DFT results

Compound  Symmetry  Case  Functional  Net magnetic moment [μB per atom]  expt.
L12 FeNi3  Pm-3m, No. 221  (111) surface plane, 6.1 Å film  vdW-DF-cx  1.26  -
dhcp cobalt  P6_3/mmc, No. 194  (0001) surface plane, 6.0 Å film  AM05  1.61  -
Mn3Sn2V3  P-6m2, No. 187  -  PBEsol  0.45  -
ClFTi  P6_3/mmc, No. 194  (11-20) surface plane, 6.1 Å film  PBEsol  0.17  -
B2 iron rhodium  Pm-3m, No. 221  (110) surface plane, 10.6 Å film  optB88-vdW  2.11  -
CoCu  P-3m1, No. 164  (10-10) surface plane, 4.3 Å film  PBEsol  0.84  -
Cu3Au-type MnPt3  -  -  PBE  1.10  saturation moment per atom = 1.03 μB (Cu3Au type, 77 K)
Fe3Ge2  P-6m2, No. 187  (11-20) surface plane, 3.9 Å film  r2SCAN  1.50  -